Crystal & Symmetry & System & Functional & Remark & Result \\
\hline
HfFe5 & F-43m & - & HSE06 & - & lowest optical phonon at the zone centre (negative if imaginary) 155.9 cm⁻¹ \\
TiNbNi$_{2}$Zn$_{2}$ & P$\bar{3}$m1, #164 & under uniaxial strain of +2% in the [1$\bar{1}$00] direction & PET-OMat-S (machine-learned potential) & - & volume 13.9 Å³ per atom \\
BiTeF & P6$_{3}$mc, #186 & (0001) biaxial strain, ε = -2% & PBE0-1/3+SOC & - & volume 28.7 Å³ per atom \\
HfSi2C3 & P3m1 & - & optB88-vdW & - & computed smallest direct gap 1.154 eV \\
Ba$_{2}$OTe & P4/nmm, #129 & +3% shear deformation between [001] and [100] & PET-OMAD-S (machine-learned potential) & - & energy relative to the unstrained cell 0.978 meV/atom; shear stress 0.327 GPa \\
Cs$_{2}$Y$_{2}$MgZnSe$_{6}$ & Amm2, #38 & - & MS-B86bl & doubtful: it includes the strain energy of another functional's geometry & energy of formation -1.54 eV per atom \\
Ba$_{3}$In$_{2}$O$_{6}$ & I4/mmm, #139 & +4.5% shear deformation between [110] and [001] & HSE06 & - & lowest optical phonon at the zone centre (negative if imaginary) 57.47 cm⁻¹ \\
HgBe$_{3}$STe$_{3}$ & Amm2, #38 & - & r²SCAN & - & volume 23.4 Å³ per atom \\
CoSi (cobalt monosilicide) & C2/m, #12 & - & LAK & - & density of states within about 0.2 eV of the Fermi level 0.381 states/eV per atom; mean Fermi velocity 2.291 10⁵ m/s \\
Ga4AlNSb4 & R3m & - & r²SCAN & - & energy of formation 0.01 eV per atom \\
Zr2WRh & P4/mmm & - & BLYP & - & density of states within about 0.2 eV of the Fermi level 0.743 states/eV per atom; mean Fermi velocity 3.529 10⁵ m/s \\
Al5Bi2AsSe3 & Pmm2 & - & PBEsol & - & longitudinal speed of sound in a polycrystal 3.468 km/s; transverse speed of sound in a polycrystal 1.952 km/s; elastic Debye temperature 213.2 K \\
PtGe3S4Se2Te2 & P1 & - & rVV10 & - & bulk modulus 39 GPa \\
HgZnS$_{2}$ & Cm, #8 & - & BEEF-vdW & - & mean electron mass 0.08 electron masses \\
CdInAlO$_{4}$ & Imma, #74 & at the lattice parameters of MgInAlO$_{4}$ & HSE06 & - & computed band gap 3.45 eV \\
AgCuZn$_{4}$ & P4/mmm, #123 & - & rMGGAC & - & density of states within about 0.2 eV of the Fermi level 0.338 states/eV per atom \\
CaNi$_{2}$Al & R$\bar{3}$m, #166 & - & PET-OMat-S (machine-learned potential) & - & energy of formation -0.39 eV per atom \\
YTi2Rh3 & P4/mmm & - & HSE06 & - & lowest optical phonon at the zone centre (negative if imaginary) 72.86 cm⁻¹ \\
Sr2ScTaO6 & P4/mmm & on the lattice of Ba2ScTaO6 & HSE06 & - & computed smallest direct gap 4.670 eV \\
Cs$_{2}$K$_{3}$NaH$_{4}$Br$_{2}$ & Amm2, #38 & - & r²SCAN & - & volume 32.6 Å³ per atom \\
MgZnGeS$_{4}$ & I$\bar{4}$, #82 & under uniaxial strain of +2.4% in the [110] direction, other dimensions fixed & DD-r2SCANH & - & computed smallest direct gap 4.037 eV \\
Na2CdSnSe2S2 & C2 & - & r²SCAN & - & static permittivity 7.7 \\
CaSrBa$_{2}$C$_{4}$O$_{12}$ & #6 & - & HSE06 & - & density 3.766 g/cm³; mean distance to the nearest neighbour 1.534 Å; lattice constant a 6.660 Å; lattice constant b 5.273 Å; lattice constant c 8.340 Å; β of the conventional cell 104.8 ° \\
VRuAuZn & F$\bar{4}$3m, #216 & - & PBEsol & doubtful: the cell is unstable against strain in DFT & elastic constant C11 124.2 GPa; elastic constant C12 239.8 GPa; elastic constant C44 41.86 GPa \\